Simulation summary

formula	symmetry	system	method	remark	result
amorphous InGaZnO4 of low density (4.75 g/cm³)	-	96 O atoms, defect-free, quenched sample 3	r2SCAN meta-GGA	not checked against measurements; a learned potential made the glass	initial-state ΔBE(O 1s), avg. of the 4 atoms bonded to 1 In + 2 Zn vs. avg. of all O -0.43 eV; initial-state ΔBE(O 1s), avg. of the 4 atoms bonded to 1 In + 3 Zn vs. avg. of all O -0.34 eV
the gas-phase addition MoOF4 + BH3 → MoH(BH2O)F4	-	-	PBE0-D3(BJ)//ωB97X-D3(BJ)	not checked against measurements; a species has a lower, rearranged form	H(products) − H(reactants) at 298 K 3.1 kJ/mol
monoclinic HfO2	P21/c	Au on Hf's site, net spin 1 μB at charge +2 and 0 μB at charge +1	HSE06 hybrid DFT	such values missed their lab check	effective phonon energy at charge +2, +2/+1 configuration coordinate 27 meV; E(q = +1, Req of q = +2) − E(q = +1, Req of q = +1) 1.18 eV; Huang–Rhys factor in charge state +1, starting from the geometry of charge state +2 34; effective phonon energy at charge +1, +2/+1 configuration coordinate 30 meV; 0 K emission peak width (FWHM) for capture of a CBM electron by the +2 charge state 0.53 eV
CH2C(C)O adsorbed on Ru(10-15)	-	-	rev-vdW-DF2	-	nearest surface Ru distance from adsorbate C 2.03 Å; nearest surface Ru distance from adsorbate O 1.99 Å; r_max(C–C), adsorbate-internal bonds 1.47 Å; d_max(C-H) within the adsorbate 1.10 Å; C–O bond distance in the adsorbate 1.34 Å
amorphous In-Ga-Zn oxide (In:Ga:Zn = 2:1:2)	-	O atom (bonded to 3 In and 1 Zn at 1.96 to 2.25 Å), defect-free, quenched sample 4	r2SCAN with semicore states	such values missed their lab check; a learned potential made the glass	¹⁷O quadrupolar coupling constant C_Q -1.73 MHz
clean NiAl(110) surface	-	N atom (bonded to 2 C and Ti, and to Al of the surface; one of 2 alike) of intact adsorbed Ti(NMe2)4, coverage 1.08 per nm²	r2SCAN ΔSCF on r2SCAN+rVV10 geometries	not checked against measurements	XPS chemical shift of N 1s relative to nitrogen bonded to 2 C and Ti in gaseous tetrakis(dimethylamido)titanium, corrected by adding the adsorbate-free substrate's work function 0.24 eV; initial-state part of the N 1s shift (relative to N bonded to 2 C and Ti in gaseous Ti(NMe2)4, after adding the adsorbate-free surface's work function) 2.04 eV; final-state (screening) part of the N 1s shift (relative to N bonded to 2 C and Ti in gaseous Ti(NMe2)4, after adding the adsorbate-free surface's work function) -1.80 eV
an isolated pair of neutral Mn and Br atoms	-	lowest electronic state found, head-on collision, by centre-of-mass energy	scalar-relativistic PBE0	not checked against measurements	classical turning point at 1000 eV 0.560 Å; classical turning point at 3000 eV 0.3898 Å
(Mg, Zr)-codoped w-AlN with Mg on 16.7% and Zr on 16.7% of cation sites	-	stress-free, one quasi-random Al32Mg8Zr8N48 cell, uniform polarization reversal through the layered hexagonal structure	r2SCAN+rVV10	not checked against measurements	switching barrier Eb 107.4 meV per formula unit; E_reversed − E_initial (dopants fixed in place) -6.0 meV per formula unit; ferroelectric polarization Ps along c, half of the total reversal 2P_s 114.9 μC/cm2